HCHO* → HCO* + H* on Mo(110) already carrying 6.2 × 10¹⁴ Br adatoms/cm², 1.12 nm² cell by harmonic transition-state theory on r2SCAN+rVV10//rev-vdW-DF2 (remark: the same calculation in rev-vdW-DF2 missed its lab check on clean surfaces' barriers; any barrier to entering the layer is left out) => log10(reaction probability per collision from the gas) at 300 °C, site blocking by the layer ignored 0.0
reaction Ru(cymene)(chd)* → Ru(cyclo[CH2CHCHCHCHCH])(cymene)* + H* on Ru(10-15) precovered with 5.9 O per nm², 1.69 nm² cell, chd: 1,3-cyclohexadiene, cymene: p-cymene by harmonic transition-state theory on RPBE//rev-vdW-DF2 (remark: the barrier may be far too high, as the path may not begin at the reactant's lowest pose; the layer rearranges into a higher form than its reference, and a lower one may exist; the search may have missed a lower arrangement of the layer; may be too fast, as any rise to the separated fragments isn't counted) => log10(reaction probability per collision from the gas) at 300 °C, site blocking by the layer ignored -17.1
bond-breaking step CH3OH* → CH3O* + hydrogen adatom on iridium (111) with a preadsorbed CO density of 3.9 nm⁻², 1.03 nm² cell by harmonic transition-state theory on optB88-vdW//rev-vdW-DF2 (remark: the same calculation in rev-vdW-DF2 missed its lab check on clean surfaces' barriers; any barrier to entering the layer is left out) => log10(reaction probability per collision from the gas) at 300 °C, site blocking by the layer ignored -4.3